DFT results

We ran LDA on Ag2HfBr4Cl2 (C2/m) and found that its energy of mixing from Ag2HfCl6 and Ag2HfBr6 in the P-31m structure is -1.688 meV/atom, its hole mass (harmonic mean over directions) is 0.767 m_e and its highest zone-centre vibration of the computed cell is 295.8 cm⁻¹.